Simulation summary

[rev-vdW-DF2] intermetallic Cr₂Rh (Fd3̄m), Au incorporated on the Rh sublattice (AuRh), substituted fraction x = 1/8: density of states within about 0.4 eV of the Fermi level = 0.943 states/eV per atom
[BEEF-vdW] intermetallic Hf₃CuGa₃ (C2/m), Ta incorporated on the Hf sublattice (TaHf) (9-fold site), substituted fraction x = 1/18: density of states within about 0.4 eV of the Fermi level = 0.570 states/eV per atom
[SCAN+rVV10] intermetallic RuRh₂Pt₆ (C2/m): density of states within about 0.4 eV of the Fermi level = 1.397 states/eV per atom
[r2SCAN+SOC] intermetallic Mg₂TiPd₉ (P4/mmm): density of states within about 0.4 eV of the Fermi level = 0.795 states/eV per atom